Compound & Space group & Case & Theory & Remark & Result \\
\hline
TlTe & I4/mcm & r2SCAN structure & LAK + Boltzmann transport with a constant mean free path & the same calculation in r2SCAN missed its lab check; without dispersion, so weakly bound layers or chains may lie too far apart; a component's sign depends on the scattering that is assumed; so anisotropic that a polycrystal's value can lie far from the mean & ordinary Hall coefficient for B ∥ a and ωcτ ≪ 1 at 295 K (RH < 0 for electrons) 18.7 ×10⁻¹⁰ m³/C; low-field ordinary RH (295 K, H ∥ c) 45.0 ×10⁻¹⁰ m³/C; direction-averaged initial slope dρ_H/dB of the ordinary Hall resistivity at 295 K (negative if electron-like) 27.5 ×10⁻¹⁰ m³/C \\
CsCl-type LaZn & Pm-3m & r2SCAN structure & r2SCAN with spin–orbit coupling + Boltzmann transport with a constant mean free path & the same calculation in r2SCAN missed its lab check; the lattice has imaginary phonons at 295 K in one or more functionals & initial slope dρ_H/dB of the ordinary Hall resistivity at 295 K (negative if electron-like) -1.38 ×10⁻¹⁰ m³/C \\
LiZnGe & P-6m2 & r2SCAN structure & r2SCAN + Boltzmann transport with a constant relaxation time & this method missed its lab check on Hall coefficients for a constant mean free path; so anisotropic that a polycrystal's value can lie far from the mean & ordinary Hall coefficient for B ∥ a and ωcτ ≪ 1 at 295 K (RH < 0 for electrons) 5.89 ×10⁻¹⁰ m³/C; low-field ordinary RH (295 K, H ∥ c) 4.54 ×10⁻¹⁰ m³/C; direction-averaged initial slope dρ_H/dB of the ordinary Hall resistivity at 295 K (negative if electron-like) 5.44 ×10⁻¹⁰ m³/C \\
YCBr & C2/m, No. 12 & r²SCAN geometry, b < a < c setting & LAK + Boltzmann transport with a constant relaxation time & the same calculation in r2SCAN missed its lab check on Hall coefficients for a constant mean free path; without dispersion, so weakly bound layers or chains may lie too far apart; so anisotropic that a polycrystal's value can lie far from the mean; numerically unsure, as it hardly conducts in one direction & direction-averaged initial slope dρ_H/dB of the ordinary Hall resistivity at 295 K (negative if electron-like) -2.10 ×10⁻¹⁰ m³/C \\
Ta4AlC3 & P63/mmc & r2SCAN structure & PBEsol + Boltzmann transport with a constant mean free path & the same calculation in r2SCAN missed its lab check & ordinary Hall coefficient for B ∥ a and ωcτ ≪ 1 at 295 K (RH < 0 for electrons) -9.94 ×10⁻¹⁰ m³/C; low-field ordinary RH (295 K, H ∥ c) 0.040 ×10⁻¹⁰ m³/C; direction-averaged initial slope dρ_H/dB of the ordinary Hall resistivity at 295 K (negative if electron-like) -6.61 ×10⁻¹⁰ m³/C \\
LaOs2B2 & Fddd & r2SCAN structure, axes a < b < c & LAK + Boltzmann transport with a constant mean free path & the same calculation in r2SCAN missed its lab check; the mean Hall coefficient's sign depends on the scattering that is assumed; so anisotropic that a polycrystal's value can lie far from the mean & ordinary Hall coefficient for B ∥ a and ωcτ ≪ 1 at 295 K (RH < 0 for electrons) -0.679 ×10⁻¹⁰ m³/C; initial slope dρ_H/dB of the ordinary Hall resistivity for B ∥ b at 295 K (negative if electron-like) 1.34 ×10⁻¹⁰ m³/C; low-field ordinary RH (295 K, H ∥ c) 3.16 ×10⁻¹⁰ m³/C; direction-averaged initial slope dρ_H/dB of the ordinary Hall resistivity at 295 K (negative if electron-like) 1.27 ×10⁻¹⁰ m³/C \\
TaPt3 & Pmmn & r2SCAN structure, axes a < c < b & HSE06 + Boltzmann transport with a constant mean free path & the same calculation in r2SCAN missed its lab check; so anisotropic that a polycrystal's value can lie far from the mean & ordinary Hall coefficient for B ∥ a and ωcτ ≪ 1 at 295 K (RH < 0 for electrons) 4.82 ×10⁻¹⁰ m³/C; initial slope dρ_H/dB of the ordinary Hall resistivity for B ∥ b at 295 K (negative if electron-like) -0.203 ×10⁻¹⁰ m³/C; low-field ordinary RH (295 K, H ∥ c) 1.28 ×10⁻¹⁰ m³/C; direction-averaged initial slope dρ_H/dB of the ordinary Hall resistivity at 295 K (negative if electron-like) 1.97 ×10⁻¹⁰ m³/C \\
BaCuSn₂ & Cmcm, No. 63 & after r2SCAN structural relaxation, unit cell with c < a < b & HSE06 + Boltzmann transport with a constant mean free path & the same calculation in r2SCAN missed its lab check; so anisotropic that a polycrystal's value can lie far from the mean & ordinary Hall coefficient for B ∥ a and ωcτ ≪ 1 at 295 K (RH < 0 for electrons) 5.31 ×10⁻¹⁰ m³/C; initial slope dρ_H/dB of the ordinary Hall resistivity for B ∥ b at 295 K (negative if electron-like) -0.061 ×10⁻¹⁰ m³/C; low-field ordinary RH (295 K, H ∥ c) -1.39 ×10⁻¹⁰ m³/C; direction-averaged initial slope dρ_H/dB of the ordinary Hall resistivity at 295 K (negative if electron-like) 1.28 ×10⁻¹⁰ m³/C \\
SrAg2Si2 & I4/mmm & r2SCAN structure & r2SCAN + Boltzmann transport with a constant mean free path & this method missed its lab check; a component's sign depends on the scattering that is assumed; the bands' parts of the mean Hall coefficient nearly cancel, so unequal scattering could change even its sign & ordinary Hall coefficient for B ∥ a and ωcτ ≪ 1 at 295 K (RH < 0 for electrons) -0.694 ×10⁻¹⁰ m³/C; low-field ordinary RH (295 K, H ∥ c) 0.067 ×10⁻¹⁰ m³/C; direction-averaged initial slope dρ_H/dB of the ordinary Hall resistivity at 295 K (negative if electron-like) -0.440 ×10⁻¹⁰ m³/C \\
HfOsGe & P-62m & r2SCAN structure & r2SCAN + Boltzmann transport with a constant mean free path & this method missed its lab check; a component's sign depends on the scattering that is assumed; so anisotropic that a polycrystal's value can lie far from the mean & ordinary Hall coefficient for B ∥ a and ωcτ ≪ 1 at 295 K (RH < 0 for electrons) -1.28 ×10⁻¹⁰ m³/C; low-field ordinary RH (295 K, H ∥ c) -21.0 ×10⁻¹⁰ m³/C; direction-averaged initial slope dρ_H/dB of the ordinary Hall resistivity at 295 K (negative if electron-like) -7.84 ×10⁻¹⁰ m³/C \\
Ca₅Pd₆Ge₆ & Im3̄m, No. 229 & after r2SCAN structural relaxation & PBEsol + Boltzmann transport with a constant relaxation time & the same calculation in r2SCAN missed its lab check on Hall coefficients for a constant mean free path; the mean Hall coefficient's sign depends on the scattering that is assumed & initial slope dρ_H/dB of the ordinary Hall resistivity at 295 K (negative if electron-like) -0.350 ×10⁻¹⁰ m³/C \\
Ti₂CdC & P6₃/mmc, No. 194 & after r2SCAN structural relaxation & r2SCAN + Boltzmann transport with a constant relaxation time & this method missed its lab check on Hall coefficients for a constant mean free path; a component's sign depends on the scattering that is assumed; so anisotropic that a polycrystal's value can lie far from the mean & ordinary Hall coefficient for B ∥ a and ωcτ ≪ 1 at 295 K (RH < 0 for electrons) 6.53 ×10⁻¹⁰ m³/C; low-field ordinary RH (295 K, H ∥ c) -0.282 ×10⁻¹⁰ m³/C; direction-averaged initial slope dρ_H/dB of the ordinary Hall resistivity at 295 K (negative if electron-like) 4.26 ×10⁻¹⁰ m³/C \\
Ni₄Au₂Si₇ & C2/m, No. 12 & r²SCAN geometry, b < c < a setting & r2SCAN + Boltzmann transport with a constant mean free path & this method missed its lab check; so anisotropic that a polycrystal's value can lie far from the mean & direction-averaged initial slope dρ_H/dB of the ordinary Hall resistivity at 295 K (negative if electron-like) 7.87 ×10⁻¹⁰ m³/C \\
LiRh2Ge & Fm-3m & r2SCAN structure & PBEsol + Boltzmann transport with a constant relaxation time & the same calculation in r2SCAN missed its lab check on Hall coefficients for a constant mean free path & initial slope dρ_H/dB of the ordinary Hall resistivity at 295 K (negative if electron-like) 2.40 ×10⁻¹⁰ m³/C \\
BaRh₂P₂ & I4/mmm, No. 139 & after r2SCAN structural relaxation & LAK + Boltzmann transport with a constant mean free path & the same calculation in r2SCAN missed its lab check; a component's sign depends on the scattering that is assumed & ordinary Hall coefficient for B ∥ a and ωcτ ≪ 1 at 295 K (RH < 0 for electrons) -1.72 ×10⁻¹⁰ m³/C; low-field ordinary RH (295 K, H ∥ c) -0.982 ×10⁻¹⁰ m³/C; direction-averaged initial slope dρ_H/dB of the ordinary Hall resistivity at 295 K (negative if electron-like) -1.47 ×10⁻¹⁰ m³/C \\
Pd2Al & Pnma & r2SCAN structure, axes b < a < c & r2SCAN + Boltzmann transport with a constant mean free path & this method missed its lab check; the mean Hall coefficient's sign depends on the scattering that is assumed; the bands' parts of the mean Hall coefficient nearly cancel, so unequal scattering could change even its sign & ordinary Hall coefficient for B ∥ a and ωcτ ≪ 1 at 295 K (RH < 0 for electrons) 0.812 ×10⁻¹⁰ m³/C; initial slope dρ_H/dB of the ordinary Hall resistivity for B ∥ b at 295 K (negative if electron-like) -1.70 ×10⁻¹⁰ m³/C; low-field ordinary RH (295 K, H ∥ c) 0.012 ×10⁻¹⁰ m³/C; direction-averaged initial slope dρ_H/dB of the ordinary Hall resistivity at 295 K (negative if electron-like) -0.290 ×10⁻¹⁰ m³/C \\
Li₂In & Cmcm, No. 63 & after r2SCAN structural relaxation, unit cell with c < a < b & LAK + Boltzmann transport with a constant relaxation time & the same calculation in r2SCAN missed its lab check on Hall coefficients for a constant mean free path & ordinary Hall coefficient for B ∥ a and ωcτ ≪ 1 at 295 K (RH < 0 for electrons) 1.71 ×10⁻¹⁰ m³/C; initial slope dρ_H/dB of the ordinary Hall resistivity for B ∥ b at 295 K (negative if electron-like) 0.625 ×10⁻¹⁰ m³/C; low-field ordinary RH (295 K, H ∥ c) 1.65 ×10⁻¹⁰ m³/C; direction-averaged initial slope dρ_H/dB of the ordinary Hall resistivity at 295 K (negative if electron-like) 1.33 ×10⁻¹⁰ m³/C \\
Ca3Cu2Al7 & R-3m & r2SCAN structure & PBEsol + Boltzmann transport with a constant relaxation time & the same calculation in r2SCAN missed its lab check on Hall coefficients for a constant mean free path & ordinary Hall coefficient for B ∥ a and ωcτ ≪ 1 at 295 K (RH < 0 for electrons) 0.444 ×10⁻¹⁰ m³/C; low-field ordinary RH (295 K, H ∥ c) 1.85 ×10⁻¹⁰ m³/C; direction-averaged initial slope dρ_H/dB of the ordinary Hall resistivity at 295 K (negative if electron-like) 0.912 ×10⁻¹⁰ m³/C \\
LuAgSn & P63mc & r2SCAN structure & HSE06 + Boltzmann transport with a constant relaxation time & the same calculation in r2SCAN missed its lab check on Hall coefficients for a constant mean free path; the mean Hall coefficient's sign depends on the scattering that is assumed; so anisotropic that a polycrystal's value can lie far from the mean & ordinary Hall coefficient for B ∥ a and ωcτ ≪ 1 at 295 K (RH < 0 for electrons) 18.2 ×10⁻¹⁰ m³/C; low-field ordinary RH (295 K, H ∥ c) 29.1 ×10⁻¹⁰ m³/C; direction-averaged initial slope dρ_H/dB of the ordinary Hall resistivity at 295 K (negative if electron-like) 21.9 ×10⁻¹⁰ m³/C \\
padmaite (BiPdSe) & - & after r2SCAN structural relaxation & LAK + Boltzmann transport with a constant relaxation time & the same calculation in r2SCAN missed its lab check on Hall coefficients for a constant mean free path; the mean Hall coefficient's sign depends on the scattering that is assumed & initial slope dρ_H/dB of the ordinary Hall resistivity at 295 K (negative if electron-like) -7.86 ×10⁻¹⁰ m³/C \\
BaPt₂Ga₂ & P2₁/c, No. 14 & r²SCAN geometry, b < c < a setting & r2SCAN with spin–orbit coupling + Boltzmann transport with a constant relaxation time & the same calculation in r2SCAN missed its lab check on Hall coefficients for a constant mean free path; a component's sign depends on the scattering that is assumed; so anisotropic that a polycrystal's value can lie far from the mean & direction-averaged initial slope dρ_H/dB of the ordinary Hall resistivity at 295 K (negative if electron-like) 6.55 ×10⁻¹⁰ m³/C \\
YPdSn & Pnma & r2SCAN structure, axes b < a < c & r2SCAN + Boltzmann transport with a constant relaxation time & this method missed its lab check on Hall coefficients for a constant mean free path; a component's sign depends on the scattering that is assumed & ordinary Hall coefficient for B ∥ a and ωcτ ≪ 1 at 295 K (RH < 0 for electrons) 8.59 ×10⁻¹⁰ m³/C; initial slope dρ_H/dB of the ordinary Hall resistivity for B ∥ b at 295 K (negative if electron-like) 0.414 ×10⁻¹⁰ m³/C; low-field ordinary RH (295 K, H ∥ c) 3.74 ×10⁻¹⁰ m³/C; direction-averaged initial slope dρ_H/dB of the ordinary Hall resistivity at 295 K (negative if electron-like) 4.25 ×10⁻¹⁰ m³/C \\
LaNi2Ge2 & I4/mmm & r2SCAN structure & r2SCAN + Boltzmann transport with a constant mean free path & this method missed its lab check & ordinary Hall coefficient for B ∥ a and ωcτ ≪ 1 at 295 K (RH < 0 for electrons) 2.26 ×10⁻¹⁰ m³/C; low-field ordinary RH (295 K, H ∥ c) -0.284 ×10⁻¹⁰ m³/C; direction-averaged initial slope dρ_H/dB of the ordinary Hall resistivity at 295 K (negative if electron-like) 1.41 ×10⁻¹⁰ m³/C \\
A15 Nb₃Ir & - & after r2SCAN structural relaxation & PBEsol + Boltzmann transport with a constant mean free path & the same calculation in r2SCAN missed its lab check; the mean Hall coefficient's sign depends on the scattering that is assumed & initial slope dρ_H/dB of the ordinary Hall resistivity at 295 K (negative if electron-like) -1.17 ×10⁻¹⁰ m³/C \\